First-principles data

anatase TiO2 co-doped with 1 Be on Ti and 2 F on O sites per 8 formula units (most stable arrangement identified, P1 cell fully relaxed at 0 GPa, ideal anatase axis convention with a ≤ b) was studied in LDA (remark: the same calculation in r2SCAN+rVV10 missed its lab check; the cell is polar, so this may be a frozen ferroelectric's response), where its soft-mode fraction of the ionic dielectric constant along c equals 0.12.